DFT results

Calculations on tetragonal perovskite PbTiO3 (-0.5% biaxial strain in the (110) plane) with PBEsol yield an a-axis lattice constant of 3.871 Å, a lattice constant c of 4.172 Å, a density ρ of 8.052 g/cm³, a mean nearest-neighbor separation of 2.000 Å, a shortest Pb nearest-neighbour distance of 2.511 Å and a maximum distance from Pb to its first-shell neighbors of 2.785 Å. In experiments on unstrained PbTiO3 (P4mm), the density is 7.9 g/cm³ (single crystal). In experiments on unstrained PbTiO3 (tetragonal perovskite, P4mm), a = 3.902, c = 4.156 Å (single crystal, 298 K, neutron diffraction).